Simulation summary

Compound & Space group & System & Functional & Remark & Result \\
\hline
Ge & Fd-3m, no. 227 & Sn substituting for Ge at an extrinsic stacking fault (ESF) on (111), net charge 0, measured from its energy on the bulk site & r²SCAN (VASP) & not checked against measurements & segregation energy in a cubic-stacked layer 1.2 Å from the fault centre -0.012 eV; site energy at 2.0 Å from the fault center (hexagonal stacking) -0.031 eV; site energy at 4.5 Å from the fault center (hexagonal stacking) -0.032 eV; segregation energy in a cubic-stacked layer 5.3 Å from the fault centre -0.014 eV; segregation energy in a cubic-stacked layer 8.6 Å from the fault centre 0.002 eV \\
CSi & P63mc, no. 186 & substitutional Sc on the Si site at the (4,1) stacking fault on the (0001) plane, 4H polytype, Zhdanov notation read towards the Si face, charge state -1, referenced to its bulk cubic site on the lower-energy side of the polar fault & PBEsol on rescaled r²SCAN geometries (VASP) & not checked against measurements; uncertain by about 0.005 eV from the potential step across the fault & site energy at 0.3 Å from the fault center toward the cation face (cubic stacking) 0.184 eV; relative defect energy ΔE at a cubic (k) site 2.2 Å from the fault mid-plane towards the anion-polar face 0.266 eV; relative defect energy ΔE at a cubic (k) site 4.7 Å from the fault mid-plane towards the anion-polar face 0.090 eV \\
AsGa & F-43m, no. 216 & P replacing As at the coherent twin interface with (111) twin plane, rotational twin, q = 0, referenced to the corresponding bulk site & HSE06 on r²SCAN geometries (VASP) & not checked against measurements & segregation energy in a hexagonally stacked layer 1.2 Å from the fault centre towards the cation face 0.006 eV; relative defect energy ΔE at a cubic (k) site 2.1 Å from the fault mid-plane towards the anion-polar face 0.000 eV; site energy at 4.5 Å from the fault center toward the cation face (cubic stacking) 0.000 eV \\